| Formula | Space group | Method | Result |
|---|---|---|---|
| Ir1 O6 Ra2 Y1 | Fm-3m, no. 225 | r2SCAN meta-GGA | Ir–O nearest-neighbor distance 1.98 Å; Y–O nearest-neighbor distance 2.24 Å; Ra–O nearest-neighbor distance 2.99 Å |
| As1 Ni1 O3 | P1, no. 1 | HSE06 hybrid DFT | calculated band-gap energy 4.17 eV |
| FeNi | C2/m | r2SCAN meta-GGA | plasma energy ħω_p 6.66 eV; root-mean-square Fermi velocity 5.56 ×10⁵ m/s; product of electrical resistivity ρ and carrier mean free path λ 7.38 ×10⁻¹⁶ Ω m²; lowest plasma frequency ωp 5.55 eV; max. plasma freq. 7.24 eV; figure of merit ρλ along the optimal transport axis 5.70 ×10⁻¹⁶ Ω m² |
| BaYbAsBr | R3m | r2SCAN+rVV10 | formation energy -1.78 eV atom⁻¹ |
| VP4O12 | C2/c | r2SCAN+U shifted to the HSE06 gap | absorption threshold for vertical transitions at α = 1 μm⁻¹ 2.90 eV; calculated absorption edge offset above Eg 0.00 eV; absorption threshold for vertical transitions at α = 10 μm⁻¹ 3.74 eV; direct absorption coefficient at 589 nm 0.00 per μm; ideal PCE at 0.5 μm absorber thickness (direct transitions only) 3.8 % |
| Li1 Pb1 Rb1 S2 | C2/m, no. 12 | r2SCAN+rVV10 | abs(CQ) for Li 0.054 MHz; frequency of the uppermost Li NQR line 0.028 MHz; main component Vzz of the EFG tensor at Pb -30.7 ×10²¹ V/m²; Pb quadrupolar asymmetry parameter ηQ 0.17 |
| Ca2 Sr1 Zn3 | P4/mmm, no. 123 | r2SCAN meta-GGA | unscreened Drude ħω_p 5.40 eV; minimum unscreened ħω_p over polarizations 4.84 eV; lowest-energy plasmon 9.53 eV; LSPR quality factor −ε′/ε″ (λ = 633 nm) 0.47; solar absorptivity of the opaque material 31 %; visible light transmission (VLT) through a 10 nm film 39 % |
| Hf2 Ir1 Ni2 | P4/mbm, no. 127 | r2SCAN meta-GGA | CIE L* 77; CIE a* 1; b* coordinate in CIELAB colour space 8; chroma in the CIE L*a*b* colour space 8 |
| HfNbMn | I4mm | r2SCAN meta-GGA | CIE L* 81; CIE a* 1; b* coordinate in CIELAB colour space -3; chroma in the CIE L*a*b* colour space 3 |
| Ag3 Br2 Ce1 Cl6 | C2/m, no. 12 | r2SCAN+rVV10 | imaginary part of the interband dielectric function at 0.5 eV 2.6; imaginary part of the interband dielectric function at 0.75 eV 5.6; imaginary part of the interband dielectric function at 1 eV 4.5; imaginary part of the interband dielectric function at 1.25 eV 3.9; imaginary part of the interband dielectric function at 1.5 eV 2.8; imaginary part of the interband dielectric function at 2 eV 1.9 |
| Cl6 Li1 Os1 Rb1 | P312, no. 149 | r2SCAN+rVV10 | electron occupation of the 4p subshell per rubidium atom 6.0; VBM-referenced center of mass of the occupied Rb 4p partial DOS -10.37 eV; electron occupation of the 5d subshell per osmium atom 6.0; VBM-referenced center of mass of the occupied Os 5d partial DOS -3.61 eV; electron occupation of the 3p subshell per chlorine atom 5.5; VBM-referenced center of mass of the occupied Cl 3p partial DOS -3.36 eV |
| Al4 Hf3 Pd2 | C2/m, no. 12 | r2SCAN meta-GGA | average interband dielectric loss factor ε″ over the 800–2500 nm band 35 |
| Rb2CaCd2S4 | C2/m | HSE06 hybrid DFT | calculated band-gap energy 2.83 eV |
| Br12 Ir1 Se2 | C2/m, no. 12 | r2SCAN+rVV10 | magnetization 0.026 T |
| Mo4 Sc2 Si5 | Ibam, no. 72 | r2SCAN meta-GGA | main component Vzz of the EFG tensor at Sc -1.07 ×10²¹ V/m²; Sc quadrupolar asymmetry parameter ηQ 0.88; abs(CQ) for Sc 5.67 MHz; frequency of the uppermost Sc NQR line 1.11 MHz |
| Au4 Ba1 Sb4 | P4_2/n, no. 86 | r2SCAN+rVV10 | abs(CQ) for Sb 394 MHz; frequency of the uppermost Sb NQR line 112 MHz |